DFT results

crystal	symmetry	functional	result
La2Ni2Ge (lanthanum nickel germanide)	Immm	r²SCAN	electrons per atom (filled shells, Ge 4s) 1.4; band centre from the Fermi level (filled shells, Ge 4s) -8.77 eV; electrons per atom (filled shells, Ge 4p) 3.0; band centre from the Fermi level (filled shells, Ge 4p) -2.63 eV
LiZr4S8 (lithium zirconium sulfide)	F-43m	r²SCAN	electrons per atom (filled shells, Zr 4d) 2.6; electrons per atom (filled shells, S 3p) 4.7; band centre from the Fermi level (filled shells, S 3p) -3.90 eV
CoGa2IrO8 (cobalt gallium iridium oxide)	Cmmm	r²SCAN+U	electrons per atom (filled shells, Co 3d) 6.9; band centre from the Fermi level (filled shells, Co 3d) -3.96 eV; electrons per atom (filled shells, Ga 4s) 0.5; band centre from the Fermi level (filled shells, Ga 4s) -6.70 eV; electrons per atom (filled shells, Ga 4p) 0.7; band centre from the Fermi level (filled shells, Ga 4p) -4.79 eV
CsRbPb2F6 (cesium rubidium lead fluoride)	Amm2	r²SCAN	electrons per atom (filled shells, Pb 6p) 0.8; band centre from the valence band top (filled shells, Pb 6p) -3.68 eV; electrons per atom (filled shells, F 2p) 5.7; band centre from the valence band top (filled shells, F 2p) -3.12 eV
K2UO2Se2	C2/m	r²SCAN	electrons per atom (filled shells, K 3p) 6.0; band centre from the valence band top (filled shells, K 3p) -12.68 eV; electrons per atom (filled shells, U 6d) 2.3; band centre from the valence band top (filled shells, U 6d) -3.58 eV; electrons per atom (filled shells, U 5f) 2.7; band centre from the valence band top (filled shells, U 5f) -2.27 eV
KTl3U2Te6 (potassium thallium uranium telluride)	C2/m	r²SCAN+rVV10	electrons per atom (filled shells, K 3p) 6.0; band centre from the valence band top (filled shells, K 3p) -13.61 eV; electrons per atom (filled shells, Tl 6s) 1.9; band centre from the valence band top (filled shells, Tl 6s) -4.79 eV; electrons per atom (filled shells, Tl 6p) 1.1; electrons per atom (filled shells, U 6d) 2.4
La-Sc-Sn compound La2ScSn2	P4/mbm	r²SCAN	electrons per atom (filled shells, Sn 5s) 1.3; band centre from the Fermi level (filled shells, Sn 5s) -7.27 eV; electrons per atom (filled shells, Sn 5p) 3.0; band centre from the Fermi level (filled shells, Sn 5p) -1.98 eV
Hf5N2 (hafnium nitride)	C2/c	r²SCAN	electrons per atom (filled shells, Hf 5d) 2.8; band centre from the Fermi level (filled shells, Hf 5d) -2.05 eV; electrons per atom (filled shells, N 2p) 4.1; band centre from the Fermi level (filled shells, N 2p) -5.12 eV